First-principles data

compound & space group & system & theory & electronic DOS in a window of about ±0.4 eV centered on the Fermi energy [states/eV per atom] \\
\hline
tetragonal Pd5SnGe (palladium tin germanide) & P4/mmm, no. 123 & neutral vacant Sn site (VSn), 28-atom simulation cell & DFT-PBEsol & 0.450 \\